Calculated properties

r2SCAN+U run on MoAl3O6 (R3, No. 146) finished: volume = 9.4 Å³/atom
r2SCAN run on Co4Mn3V (Im-3m, No. 229) finished: mean energy of a set of vacancies = 2.08 eV